With mBJ, we obtain for Ta2SeI6 in P-1 a calculated minimum direct gap minus fundamental gap with the modified Becke–Johnson potential of 0.15 eV.

Calculations on tetragonal RaBaTe4 in No. 97 with mBJ yield a calculated minimum direct gap minus fundamental gap with the modified Becke–Johnson potential of 0.62 eV.

Calculations on cubic TiIrP in No. 216 with mBJ yield a calculated minimum direct gap minus fundamental gap with the modified Becke–Johnson potential of 0.67 eV.

With mBJ, we obtain for half-Heusler ZrIrSb a calculated minimum direct gap minus fundamental gap with the modified Becke–Johnson potential of 0.44 eV.

Calculations on Na2BeO2 in Ibam with mBJ yield a calculated minimum direct gap minus fundamental gap with the modified Becke–Johnson potential of 0.16 eV.

Calculations on rhombohedral LiLaP2Se6 in No. 146 with mBJ yield a calculated minimum direct gap minus fundamental gap with the modified Becke–Johnson potential of 0.00 eV.

With mBJ, we obtain for ArCsZnCl3 in Cc a calculated minimum direct gap minus fundamental gap with the modified Becke–Johnson potential of 0.00 eV.

Calculations on rhombohedral LiLuTe2 in No. 166 with mBJ yield a calculated minimum direct gap minus fundamental gap with the modified Becke–Johnson potential of 1.31 eV.